We ran r2SCAN+rVV10 on Sb3TeSe6 (P21/m) and found that its mean Bader basin volume (Sb) is 23.9 Å³, its mean Bader basin volume (Te) is 28.4 Å³ and its mean Bader basin volume (Se) is 32.4 Å³.
We ran r²SCAN on tin-119 Mössbauer spectra of YNiCuSn (F-43m) and found that its isomer shift against CaSnO3 or SnO2 (Sn) is 1.43 mm/s and its quadrupole splitting (Sn) is 0.00 mm/s.